When ZnGaAlSe3Te (P1) is calculated with DD-r2SCANH, the theoretical smallest direct gap is 2.770 eV.
We ran GW (G₀W₀@r2SCAN) on cubic CsPbBr3 and found that its theoretical smallest direct gap is 2.866 eV.
When Sc2C3N6 (R-3c) (P = 10 GPa) is calculated with M06-HF, the theoretical smallest direct gap is 10.46 eV.
We ran DFT (PBEsol) on AlGaN2 (P-3m1) and found that its theoretical smallest direct gap is 2.102 eV.
When C6H3I3 (C2/c) is calculated with HSE06+D3, the theoretical smallest direct gap is 3.688 eV and the directional harmonic mean hole mass ⟨1/mh*⟩⁻¹ is 1.691 m_0.
We ran HSE06+D3(BJ) on Cu2TiTe3 (P21/m) and found that its theoretical smallest direct gap is 0.375 eV.
We ran DFT (PBEsol) on Hg6TeSe5 (P1) and found that its theoretical smallest direct gap is 0.525 eV.
We ran r2SCAN+D4 on Na4SrTe2F2 (P4/mmm) and found that its theoretical smallest direct gap is 1.071 eV.
We ran r2SCAN meta-GGA on Ga2Al2BAs5 (R3m) (-3.6% strain along [0001], no Poisson relaxation) and found that its theoretical smallest direct gap is 0.414 eV.
When Ca3Ga2O6 (I4/mmm) (uniaxial [100] strain of -2%) is calculated with GW (G₀W₀@PBE), the theoretical smallest direct gap is 3.976 eV and the median photon energy of the optical transitions is 10.25 eV.
When Ga7As6Sb (R3m) (fixed Ga7P6Sb cell) is calculated with r2SCAN meta-GGA, the theoretical smallest direct gap is 0.571 eV.
We ran HSE06 hybrid DFT on K3Ba6Bi2SbO3 (C2/m) and found that its theoretical smallest direct gap is 0.744 eV and its directional harmonic mean hole mass ⟨1/mh*⟩⁻¹ is 0.199 m_0.
When Ca2Al2O5 (Immm) is calculated with HSE06 hybrid DFT, the theoretical smallest direct gap is 3.793 eV.
When Ge2H12B2N2 (P21/c) is calculated with HISS, the theoretical smallest direct gap is 5.597 eV.
We ran HSE12s on Sr2CdSb2 (Cmc21) and found that its theoretical smallest direct gap is 1.245 eV.
When CaTiO3 (I4/m) is calculated with HSE06 hybrid DFT, the theoretical smallest direct gap is 5.307 eV. Measurements on CaTiO3 (orthorhombic perovskite, Pnma) find a smallest direct gap of 3.5 eV (Gamma-Gamma, approximate).
We ran r2SCAN+rVV10 on PbSnTe2 (Amm2) and found that its theoretical smallest direct gap is 0.937 eV.
We ran LAK on ScInAlN3 (P3m1) (uniaxial [0001] strain of -1.2%) and found that its theoretical smallest direct gap is 1.644 eV.
We ran EV93 on CaMgSn2P4 (I-4) and found that its theoretical smallest direct gap is 1.724 eV.
We ran r2SCAN+D3(BJ) on C3H5AuClN (P21/m) (P = 4 GPa) and found that its theoretical smallest direct gap is 3.398 eV.
When Cd2InSbO6 (R3) (uniaxial [0001] strain of +1.5%) is calculated with r2SCAN+D3(BJ), the theoretical smallest direct gap is 1.339 eV.
We ran HSE06 hybrid DFT on Cs2SnH5F (I4mm) and found that its theoretical smallest direct gap is 3.497 eV and its median photon energy of the optical transitions is 9.182 eV.
When AsOFCl2 (P21/c) (fixed POFCl2 cell) is calculated with HSE06+D3(BJ), the theoretical smallest direct gap is 4.863 eV.
We ran HSE06 hybrid DFT on Ga4B3N6P (R3m) and found that its theoretical smallest direct gap is 1.985 eV.